When FeCl2 (No. 12) ([010] axis strained uniaxially by +1.5%) is calculated with rev-vdW-DF2 (remark: not the ground state), the lattice constant a is 6.190 Å, the lattice constant b is 3.495 Å, the lattice constant c is 6.103 Å, the density is 3.385 g/cm³, the mean distance to the nearest neighbour is 2.455 Å and the shortest distance from Cl to its first shell of neighbours is 2.455 Å. Measurements on unstrained FeCl2 (lawrencite, R-3m) find a density of 3.16 g/cm³ (specific gravity).